Simulation summary

At the HISS level, Al2S2Te (C2/m) shows a calculated band gap of 1.6 eV.

According to HSE06 hybrid DFT, Ga₂MoWO₈F₂ (P4̄m2, #115) (uniaxial strain ∥ [100]: +1.6%) has a calculated band gap of 4.8 eV.

At the DD-RSH-CAM level, MgAl₂O₄ spinel shows a calculated band gap of 9.4 eV.

At the r2SCAN+SOC level, CdSnS3 (R-3) (on the lattice of ZnSnS3) shows a calculated band gap of 1.2 eV.

According to HISS+SOC, HfPtS2Se2 (C2/m) has a calculated band gap of 1.3 eV.

At the DFT-LDA level, orthorhombic BaSi₂ (Pnma, #62) shows a calculated band gap of 0.8 eV. As measured, it has a band gap of 1.3 eV (orthorhombic BaSi2 type, 300 K, indirect).

At the GAM level, chalcopyrite ZnSiP₂ shows a calculated band gap of 1.8 eV. Experimentally, it has a band gap of 2.07 eV (chalcopyrite, 298 K, pseudodirect, possibly indirect).

At the DD-r2SCANH level, BiN (C2/m, #12) shows a calculated band gap of 1.2 eV.